We ran LAK on r²SCAN geometries on an O atom (bonded to 3 Zn at 1.84 to 1.96 Å) in amorphous InGaZnO4 of low density (4.75 g/cm³) (defect-free, quenched sample 6) (remark: such values missed their lab check; a learned potential made the glass) and found that its quadrupole coupling C_Q of ¹⁷O is 4.19 MHz.